## BaCu6Te6Se (space group P2)
r²SCAN results
electrons per atom (filled shells, Te 5p): 4.6
band centre from the Fermi level (filled shells, Te 5p): -3.56 eV
electrons per atom (filled shells, Se 4p): 5.0
band centre from the Fermi level (filled shells, Se 4p): -4.02 eV

## Y2RhB10 (space group Pbam)
r²SCAN results
states at the Fermi level per eV per atom of its element (Y 4d): 0.35
states at the Fermi level per eV per atom of its element (Rh 4d): 0.35
states at the Fermi level per eV per atom of its element (B 2p): 0.087

## Rb2HgPuO6 (space group C2/m, no. 12)
r²SCAN results
volume: 17.3 Å³/atom

## Y3Ga4Al7 (space group C2/m)
r²SCAN results
shear modulus: 45.4 GPa
Young's modulus: 115 GPa
Poisson ratio: 0.27
density: 4.65 g/cm³
hydrostatic bulk modulus: 83.2 GPa
universal anisotropy index: 0.50

## Ca2PtSn3 (space group Fmmm, no. 69)
r²SCAN results
plasma frequency: 3.07 eV
rms Fermi velocity: 5.20 ×10⁵ m/s
resistivity times mean free path: 29.0 ×10⁻¹⁶ Ω m²
lowest plasma frequency: 2.99 eV
highest plasma frequency: 3.12 eV
resistivity times mean free path along best axis: 26.7 ×10⁻¹⁶ Ω m²

## Ca8N4Se (space group F-43m, no. 216)
r²SCAN results
mean Bader charge (Ca): 1.36 e
mean Bader charge (N): -2.09 e
mean Bader charge (Se): -1.59 e

## CaIrSn5 (space group P4/mmm, no. 123)
r²SCAN results
volume: 24.4 Å³/atom

## Y2Cu3AuGa4 (space group P-4m2, no. 115)
r²SCAN results
shear modulus: 38.1 GPa
Young's modulus: 102 GPa
Poisson ratio: 0.34
density: 8.05 g/cm³
hydrostatic bulk modulus: 105 GPa
universal anisotropy index: 0.90

## Mg8Pt2Si (space group Immm, no. 71)
r²SCAN results
resistivity times mean free path along worst axis: 18.5 ×10⁻¹⁶ Ω m²

## Fr6BaCl8 (space group Fm-3m)
r2SCAN+rVV10 results
energy of formation: -2.35 eV/atom

## Ca2Pt (space group Fm-3m, no. 225)
r²SCAN results
states at the Fermi level per eV per atom of its element (Ca 3d): 0.15
states at the Fermi level per eV per atom of its element (Pt 5d): 0.034

## Mn5TiO12 (space group C2/m)
r2SCAN+U+rVV10 results
Curie temperature: 69 K
mean field temperature: 160 K
Curie Weiss temperature: 140 K
magnon bandwidth: 45 meV
spin wave stiffness: 19 meV Å²
exchange stiffness: 0.59 pJ/m

## NpV2PoO8 (space group Imm2, no. 44)
r²SCAN results
energy of formation: -2.45 eV/atom

## KCdFe2Br8 (space group C2/m, no. 12)
r2SCAN+U+rVV10 results
electrons per atom (filled shells, K 3p): 6.0
band centre from the Fermi level (filled shells, K 3p): -13.06 eV
electrons per atom (filled shells, Cd 4d): 10
band centre from the Fermi level (filled shells, Cd 4d): -8.23 eV
electrons per atom (filled shells, Fe 3d): 6.1
band centre from the Fermi level (filled shells, Fe 3d): -5.29 eV

## Sc3Ru2RhAl3 (space group P-62m, no. 189)
r²SCAN results
colour CIELAB (L*): 83
colour CIELAB (a*): 0.00
colour CIELAB (b*): 2
colour CIELAB (C*): 2

## Ra3CaU2O9 (space group P-3m1, no. 164)
r2SCAN+U shifted to the HSE06 gap results
onset of direct absorption at 1 per μm: 5.23 eV
calculated onset above band gap: 1.35 eV
onset of direct absorption at 10 per μm: 5.48 eV
direct absorption at 589 nm: 0.00 per μm
efficiency of an ideal solar cell 0.5 μm thick by direct absorption: 0.0 %

## La4As3O4 (space group Amm2, no. 38)
r²SCAN results
elastic constant (C44): 38.7 GPa
elastic constant (C55): 24.1 GPa
elastic constant (C66): 50.4 GPa

## C5H5ClCuN3O2 (space group P21/c)
r2SCAN+rVV10 results
energy above hull: 350 meV/atom
cohesive energy: 4.65 eV/atom
density: 2.19 g/cm³

## CsGdCdTe3 (space group Cmcm, no. 63)
r2SCAN+rVV10 results
electron density of states mass: 26 m_e
effective density of conduction states at 300 K: 3.3e+21 per cm³
distance to the next conduction band of its spin: 0.00 eV
hole mass: 0.56 m_e
hole density of states mass: 0.82 m_e
effective density of valence states at 300 K: 1.9e+19 per cm³

## K2LiCrBr6 (space group P-3m1, no. 164)
r2SCAN+U+rVV10 results
energy above hull: 1 meV/atom
density: 3.60 g/cm³

## SrTeSe2 (space group Cmc21, no. 36)
HSE06 results
calculated band gap: 0.91 eV

## Sc3Ru2Zn (space group P4/mmm, no. 123)
r²SCAN results
resistivity times mean free path along worst axis: 10.7 ×10⁻¹⁶ Ω m²

## Li2PdBr5 (space group Cmcm, no. 63)
r2SCAN+rVV10 results
states at the Fermi level: 0.079 per eV per atom

## Tl3TaSe4 (space group I-43m)
r2SCAN shifted to the HSE06 gap with spin–orbit coupling results
direct absorption at 589 nm: 0.00 per μm
efficiency of an ideal solar cell 0.5 μm thick by direct absorption: 11.7 %